Simulation summary

With PBEsol, we obtain for CaCdO2 (R-3m) a θD from elastic constants of 439.1 K.
With BEEF-vdW, we obtain for InGa₃P₃Sb (Pm) a θD from elastic constants of 317.8 K.
Calculations on SrCaC₂O₆ (R3̄) with MACE-MPA-0 (machine-learned potential) yield a θD from elastic constants of 417.8 K.
Calculations on BaAuIn (P-6m2) with PBEsol yield a θD from elastic constants of 140.1 K.
Calculations on SrMgOTe (P6₃mc) with HSE06 yield a θD from elastic constants of 272.1 K.
Calculations on Ba₄PbTeSe₄ (I4/m) with PBEsol yield a θD from elastic constants of 196.0 K.
With PBEsol, we obtain for WSi (P4/nmm) a θD from elastic constants of 505.0 K.
With PBEsol, we obtain for RbNaAsH (P3m1) a θD from elastic constants of 201.5 K.
Calculations on Sc2OSeF2 (R-3m) with PBEsol yield a θD from elastic constants of 480.0 K.
Calculations on intermetallic TaNb₅ (Cmmm) with HSE06 yield a θD from elastic constants of 239.3 K.
With GAM, we obtain for Ba₂Mg₂P₂O (I4/mmm) a θD from elastic constants of 307.0 K.
Calculations on La2CdCu (P4/mmm) with PBEsol yield a θD from elastic constants of 173.7 K.